Calculated properties

PBEsol + Landauer transport predicts that the Co-decorated (21-31) twin boundary of hcp-Ru (substituting for Ru, 1.07 solute atoms per nm²) (remark: the same calculation in r2SCAN missed its lab check on pure metals' clean boundaries; what a magnetic solute adds depends strongly on the functional; the functionals differ on the solute's moment; may not be converged; its magnetic state is unsure) has an excess specific resistance relative to the clean boundary of 0.003 fΩ m², a resistance–area product (RA) of 0.770 fΩ m², a mean electron reflection probability of 53.7 % and a conductance per area from the Landauer formula of 0.6984 ×10¹⁵ S/m². RPBE//rev-vdW-DF2 gives adsorbed CH3OH on Me-amd-precovered (2.5 nm⁻²) Rh(111) (1.57 nm² cell, Me-amd: N,N'-dimethylacetamidinate) (remark: the same calculation in rev-vdW-DF2 missed its lab check on clean surfaces) a binding energy to the surface (negative if bound) of -0.04 eV. RPBE on r2SCAN geometries predicts that vacancy-mediated migration of Na in hexagonal VN (vanadium(III) nitride) (P-6m2) (on V's site, paired with a vacancy of V) (remark: not checked against measurements; a structure wasn't relaxed in its final electronic state; activation energies built on it missed their lab check) has a migration barrier within the (001) plane of 2.48 eV, an upper-bound activation energy for migration in three dimensions of 2.82 eV and an E_saddle,max (solute hops) − E_min (solute–vacancy pair) of 0.50 eV. B3LYP-D4/C-PCM predicts that the first transition state in the aqueous cleavage of the Zr-O bond of Zr(OSiH3)2(OH)-OSiH3 (a cluster model of a silicate of Zr) by HF (3 further explicit waters, etchant at 1 mol/L, a path on which the metal first binds the new group; at this point: Zr-F forms) has a Zr(central)–O(leaving) bond length of 2.002 Å, an imag. freq. (abs. value) of 189 cm⁻¹, a forming Zr–F bond distance of 2.722 Å and an angle between the forming bond and the leaving-group bond of 135 degrees. LAK + Landauer transport predicts that copper at the symmetric [-111] tilt boundary Σ7 (321) of fcc iridium (substituting for Ir, 1.21 solute atoms per nm²) (remark: the same calculation in r2SCAN missed its lab check on pure metals' clean boundaries; may not be converged) has an excess specific resistance relative to the clean boundary of 0.072 fΩ m², a resistance–area product (RA) of 0.888 fΩ m², a mean electron reflection probability of 63.7 % and a conductance per area from the Landauer formula of 0.7165 ×10¹⁵ S/m². DD-PBE0 on HSE06 geometries predicts that a La monovacancy next to F substituting for O (VLa–FO) in hexagonal lanthanum sesquioxide (P-3m1) (charge -3, spin 1/2, on the O site with 4 La at a mean 2.39 Å, about Cs symmetry, nucleus: La with 6 O at 2.38 to 2.73 Å and 1 F at 2.48 Å, with the most spin, mean of 2 alike) (remark: hardly checked against measurements for such a metal; the orbital term is left out, and may be large; the isotropic part lacks core polarization) has a ¹³⁹La isotropic hyperfine coupling constant of -6.85 MHz and an anisotropic ¹³⁹La hyperfine coupling constant b (A∥ = a + 2b) of 5.85 MHz. r2SCAN on PBEsol geometries predicts that randomly distributed Co vacancies in orthorhombic Co2Si (dicobalt silicide) (Pnma) (3.1 per 100 lattice sites, or 5% of the Co sites, begun with parallel moments) (remark: any ferromagnetism of this host is weak, and may not be real; this functional tends to overestimate metals' moments) has a DOS at E_F of 0.60 states/(eV atom). PBEsol gives the band of the bend of OH bonded to Hf and three Mg (one mode per cell) at the reacting site after the step O-H* + Hf(NMe2)4 → O-Hf(NMe2)3* + HNMe2 on hydroxylated MgO(111), with 13.1 bridging OH per nm² (0.9 nm² cell) (remark: such values missed their lab check in r2SCAN+rVV10; the product may have lower forms) a harmonic normal-mode frequency of 786 cm⁻¹.